First-principles data

Q: What does BLYP give for Na7Co2O6 in C2/c (remark: in its own antiferromagnetic order)?
A: The net magnetic moment is 0.00 μB/atom.

Task: estimate the AM05 result for Nb in Im-3m.
Answer: bulk modulus 182 GPa
Experiment gives it a bulk modulus of 170.3 GPa (bcc).